Task: estimate the r²SCAN+rVV10 result for InBAl8As6Sb4 in Pm (remark: doubtful: it includes the strain energy of another functional's geometry).
Answer: mixing energy relative to BAl4As3Sb2 and InAl4As3Sb2 in the R3m structure -13.49 meV per atom